* SrSbH (space group R3m): PET-OMat-S (machine-learned potential) lowest zone-centre optic mode frequency (negative when imaginary) 96.00 cm-1
* Ti3Mn (space group Immm): r2SCAN lowest zone-centre optic mode frequency (negative when imaginary) 86.44 cm-1
* rhombohedral HgP2Rb4 (space group R-3m): MACE-MPA-0 (machine-learned potential) lowest zone-centre optic mode frequency (negative when imaginary) 39.42 cm-1
* trigonal As2CaCu2La (space group P-3m1), on the lattice of CaLaPd2As2: SevenNet-0 (machine-learned potential) lowest zone-centre optic mode frequency (negative when imaginary) 63.18 cm-1